## reaction SiH4* → SiH3* + H* on Si-terminated CoSi2(111) precovered with 2.7 (Cp) per nm², in-plane cell area 1.49 nm²
optB88-vdW//rev-vdW-DF2 results
remark: the same calculation in rev-vdW-DF2 missed its lab check on clean surfaces' barriers; the barrier may be too high, as the path starts above the reactants' lowest state; the layer rearranges into a higher form than its reference, and a lower one may exist; the search may have missed a lower arrangement of the layer; the saddle is mainly another motion than the bond's breaking
activation barrier from the adsorbed reactant: 0.45 eV
reverse activation barrier from the separately adsorbed products: 1.16 eV
energy of the transition state relative to the gas-phase reactant: 0.13 eV

## surface step CpAlCl2(a) → CpAlCl(a) + Cl(a) on a RuAl(110) slab terminated by both Al and Ru
optB88-vdW//rev-vdW-DF2 results
remark: the same calculation in rev-vdW-DF2 missed its lab check; an adsorbate's ring lies on the surface, and has nearly left its metal; the top lies below the separated reactants or products
activation barrier from the adsorbed reactant: 0.29 eV

## H elimination from adsorbed SiH2I2 to adsorbed SiHI2 on Si-terminated PtSi(011) (lattice axes b < a < c) carrying 17.7 Pt/nm², in-plane cell area 1.58 nm²
rev-vdW-DF2 results
remark: this method missed its lab check on clean surfaces' barriers; an adsorbed state may be short-lived; it may split as it lands; the saddle is mainly another motion than the bond's breaking
activation barrier from the adsorbed reactant: 0.02 eV

## SiHCl3* → SiHCl2* + Cl* step on Si-terminated C54-TiSi2(111) at an Cl precoverage of 10.3 nm⁻², in-plane cell area 1.36 nm²
optB88-vdW//rev-vdW-DF2 results
remark: the same calculation in rev-vdW-DF2 missed its lab check on clean surfaces' barriers; the surface itself rearranges; the layer rearranges into a lower form than its reference; the layer has a lower arrangement that the search missed; counts from the reactant's rearranged layer; the top may be too high, as its layer is in a higher form than the reactant's; may include a further rebuilding of the surface
activation barrier from the adsorbed reactant: 2.30 eV

## the reaction SiHI2* → SiI2* + H* on Si-terminated HfSi(210) (axes b < c < a)
r2SCAN+rVV10//rev-vdW-DF2 results
remark: the same calculation in rev-vdW-DF2 missed its lab check; an adsorbate has partly split
activation barrier from the adsorbed reactant: 0.55 eV

## the reaction SiHBr2* → SiBr2* + H* on Si-terminated Mo5Si3(110)
r2SCAN+rVV10//rev-vdW-DF2 results
remark: the same calculation in rev-vdW-DF2 missed its lab check
activation barrier from the adsorbed reactant: 0.74 eV

## Hf(NH)Br4(a) → HfBr4(a) + NH(a), HfN(100), Hf/N termination
RPBE//rev-vdW-DF2 results
remark: the saddle has no imaginary mode on a rigid slab; the barrier may be too low, as DFT didn't follow the whole path
activation barrier from the adsorbed reactant: 2.09 eV

## the reaction Sc(N(CH3)2)3* → Sc(CH3NCH2)(N(CH3)2)2* + H* on Al/Sc-terminated Al3Sc(111) precovered with 10.3 Sc per nm², 2.03 nm² cell
rev-vdW-DF2 results
remark: this method missed its lab check on clean surfaces' barriers; the program warned about an electronic state
activation barrier from the adsorbed reactant: 0.43 eV
energy of the transition state relative to the gas-phase reactant: -4.12 eV
energy of the transition state less that on the clean surface, both relative to the gas: -2.11 eV

## the reaction CH2CH* → CH2C* + H* on Al-terminated Ni2Al3(10-11)
optB88-vdW//rev-vdW-DF2 results
remark: the same calculation in rev-vdW-DF2 missed its lab check
activation barrier from the adsorbed reactant: 0.75 eV

## CH3OH* dissociation into CH3* and OH* on I-precovered Mo(110) (6.2 I/nm²), in-plane cell area 1.12 nm²
r2SCAN+rVV10//rev-vdW-DF2 results
remark: the same calculation in rev-vdW-DF2 missed its lab check on clean surfaces' barriers; only an estimate, as no saddle converged
activation barrier from the adsorbed reactant: 1.07 eV
reverse activation barrier from the separately adsorbed products: 2.40 eV
energy of the transition state relative to the gas-phase reactant: 0.46 eV
energy of the transition state less that on the clean surface, both relative to the gas: 0.28 eV

## the reaction NiCp(NO)* → Ni(cyclo[CCHCHCHCH])(NO)* + H* on Al-terminated NiAl(100)
r2SCAN+rVV10//rev-vdW-DF2 results
remark: the same calculation in rev-vdW-DF2 missed its lab check; an adsorbate's ring lies on the surface, and has nearly left its metal; it probably has a faster way to split
activation barrier from the adsorbed reactant: 1.46 eV

## reaction Ni(iPr-dad)2* → Ni(CH3CH(CH3)NCHCHNC(CH3)CH3)(iPr-dad)* + H* on Ni/Si-terminated NiSi(111) precovered with 3.9 Cl per nm², 1.54 nm² cell, iPr-dad: 1,4-diisopropyl-1,4-diazabutadiene
RPBE//rev-vdW-DF2 results
remark: includes a transfer of charge that depends on the cell, and is probably overstated; the layer rearranges into a higher form than its reference, and a lower one may exist; the search may have missed a lower arrangement of the layer; the reactant is unbound in this method, so this means little
activation barrier from the adsorbed reactant: 1.39 eV

## reaction C2H4* → 2 CH2* on Al-terminated D023-ZrAl3(110)
rev-vdW-DF2 results
remark: this method missed its lab check
activation barrier from the adsorbed reactant: 1.67 eV
energy of the transition state relative to the gas-phase reactant: 0.64 eV

## the reaction Ir(C2H4)2(Cp)* → Ir(cyclo[CCHCHCHCH])(C2H4)2* + H* on Ir(111) precovered with 1.2 (Cp) per nm², 1.61 nm² cell
RPBE//rev-vdW-DF2 results
remark: the reactant is unbound in this method, so this means little
activation barrier from the adsorbed reactant: 0.60 eV

## cyclo[C(CHO)CHCHCHCH]* → cyclo[C(CO)CHCHCHCH]* + H* on Rh(100)
RPBE//rev-vdW-DF2 results
activation barrier from the adsorbed reactant: 0.81 eV

## splitting of surface-bound MoBr2 into surface-bound MoBr and one bromine adatom on the molybdenum/silicon-terminated (110) face of tetragonal MoSi2
rev-vdW-DF2 results
remark: this method missed its lab check
activation barrier from the adsorbed reactant: 1.09 eV

## Si3H8* dissociation to SiH3SiHSiH3* + H* over Si-precovered, Si-terminated tetragonal WSi2(112) (14.5 adatoms/nm²), in-plane cell area 1.24 nm²
optB88-vdW//rev-vdW-DF2 results
remark: the same calculation in rev-vdW-DF2 missed its lab check on clean surfaces' barriers; the surface itself rearranges; the layer rearranges into a lower form than its reference; an adsorbed state may be short-lived; the search may have missed a lower arrangement of the layer
activation barrier from the adsorbed reactant: 0.40 eV

## adsorbed CHCNH2 → adsorbed CHCNH + adsorbed H on η2-CuAl(001) with Al/Cu termination, lattice axes labelled so that b < c < a
optB88-vdW//rev-vdW-DF2 results
remark: the same calculation in rev-vdW-DF2 missed its lab check
activation barrier from the adsorbed reactant: 1.49 eV
energy of the transition state relative to the gas-phase reactant: -1.24 eV

## splitting of an adsorbed CF species into atomic C and atomic F, both adsorbed on Pt(111)
rev-vdW-DF2 results
remark: this method missed its lab check
activation barrier from the adsorbed reactant: 1.81 eV

## reaction Ta((CH3)3CN)(N(CH3)2)3(NH3)* → Ta((CH3)3CN)(N(CH3)2)2(NH3)* + N(CH3)2* on N-terminated ε-TaN(10-11)
RPBE//rev-vdW-DF2 results
remark: a pose with a barely broken bond is lower; the top lies below the separated reactants or products
activation barrier from the adsorbed reactant: -0.04 eV

## the reaction Al(CH3)2(Cp)* → Al(CH3)(Cp)* + CH3* on Al/Ir-terminated IrAl(110)
RPBE//rev-vdW-DF2 results
remark: an adsorbate's ring lies on the surface, and has nearly left its metal; close to its periodic image, so may depend on the cell's size
activation barrier from the adsorbed reactant: 0.38 eV

## reaction Ru(CH2CHCHCH2)(PhEt)* → Ru(CH2CHCHCH2)* + PhEt* on Ru(0001) precovered with 5.0 O per nm², 1.59 nm² cell, PhEt: ethylbenzene
rev-vdW-DF2 results
remark: this method missed its lab check on clean surfaces' barriers; a pose with a barely broken bond is lower; an adsorbed state may be short-lived
activation barrier from the adsorbed reactant: 0.14 eV

## bond scission in SiH3CH3* giving CH3* and SiH3* on the Si-terminated (111) facet of NiSi2 bearing 15.6 Si adatoms per nm², in-plane cell area 1.15 nm²
optB88-vdW//rev-vdW-DF2 results
remark: the same calculation in rev-vdW-DF2 missed its lab check on clean surfaces' barriers
activation barrier from the adsorbed reactant: 1.81 eV
energy of the transition state relative to the gas-phase reactant: 1.51 eV

## the reaction SiH2I2* → SiHI2* + H* on Co/Si-terminated CoSi(100) precovered with 13.7 Si per nm², 1.17 nm² cell
r2SCAN+rVV10//rev-vdW-DF2 results
remark: the same calculation in rev-vdW-DF2 missed its lab check on clean surfaces' barriers; the slab's lower magnetic state isn't used
activation barrier from the adsorbed reactant: 0.39 eV
reverse activation barrier from the separately adsorbed products: 1.47 eV
energy of the transition state relative to the gas-phase reactant: -0.22 eV

## the reaction Al(C2H5)2(Cp)* → Al(C2H5)(Cp)* + C2H5* on Al/Rh-terminated RhAl(110)
RPBE//rev-vdW-DF2 results
remark: an adsorbate's ring lies on the surface, and has nearly left its metal
activation barrier from the adsorbed reactant: 0.24 eV

## reaction Al(N(CH3)2)3* → Al(N(CH3)2)2* + N(CH3)2* on Al/Cu-terminated θ-CuAl2(101)
rev-vdW-DF2 results
remark: this method missed its lab check
activation barrier from the adsorbed reactant: 0.47 eV
energy of the transition state relative to the gas-phase reactant: -1.93 eV

## reaction SiH3N(CH3)2* → N(CH3)2* + SiH3* on Si-terminated IrSi(011) (axes b < a < c) precovered with 3.8 N(CH3)2 per nm², in-plane cell area 1.57 nm²
r2SCAN+rVV10//rev-vdW-DF2 results
remark: the same calculation in rev-vdW-DF2 missed its lab check on clean surfaces' barriers; the layer rearranges into a higher form than its reference, and a lower one may exist; it may split as it lands; only an estimate, as no saddle converged
activation barrier from the adsorbed reactant: 0.09 eV

## breakdown of CNH2 already adsorbed on Si/Ti-terminated Ti5Si3(0001) into NH2* and adsorbed C
rev-vdW-DF2 results
remark: this method missed its lab check; the program warned about an electronic state; a lower path, on which other bonds change too, may exist
activation barrier from the adsorbed reactant: 1.21 eV

## elementary step Co(CO)4* → Co(CO)3* + CO* on the Al/Co termination of CoAl(110) in the presence of 17.6 preadsorbed Co atoms/nm², in-plane cell area 0.91 nm²
rev-vdW-DF2 results
remark: this method missed its lab check on clean surfaces' barriers; an adsorbed state may be short-lived; it may split as it lands
activation barrier from the adsorbed reactant: 0.36 eV

## reaction SiCl3OC(CH3)(CHC(CH3)(O))* → SiCl2OC(CH3)(CHC(CH3)(O))* + Cl* at the Sc/Si-terminated ScSi(010) surface, with lattice constants c < a < b
rev-vdW-DF2 results
remark: this method missed its lab check; a lower, chelated state may have been missed; it probably has a faster way to split
activation barrier from the adsorbed reactant: 0.08 eV